compound & case & theory & remark & result \\
\hline
(101)-oriented α-cristobalite SiO2 with a single-silanol surface concentration of 4.9 × 10¹⁴ cm⁻² & C atom (bonded to 3 H and In; one of 2 alike) of intact adsorbed InMe2Cl, adsorbate coverage of 0.61 per nm² & HSE06 ΔSCF on r2SCAN+rVV10 geometries & its lab check passed, but had no case like this & C 1s binding energy (referenced to the vacuum level of the adsorbate-free surface, calibrated to one measured line) 289.40 eV \\
fluorinated (001)-oriented m-HfO2 slab with 7.6 bridge-bonded F atoms per nm² & C atom (bonded to 3 F and C; C-F 1.31 to 1.42 Å, C-C 1.55 Å) of intact adsorbed hexafluoroacetylacetone (enol), adsorbate coverage of 0.95 per nm² & r2SCAN ΔSCF on r2SCAN+rVV10 geometries & not checked against measurements; one of several forms of this termination; the surface is metastable, as it has a lower form; at best metastable, as a reacted form is lower & C 1s BE shift relative to the C site in gaseous H(hfac) with bonds to 3 F and C and heavy-atom neighbors at 1.34, 1.34, 1.34 and 1.52 Å -0.66 eV; initial-state part of the C 1s shift (relative to C bonded to 3 F and C in gaseous Hhfac, 1.34, 1.34, 1.34 and 1.52 Å from its heavy neighbours) 0.53 eV; final-state (screening) part of the C 1s shift (relative to C bonded to 3 F and C in gaseous Hhfac, 1.34, 1.34, 1.34 and 1.52 Å from its heavy neighbours) -1.19 eV \\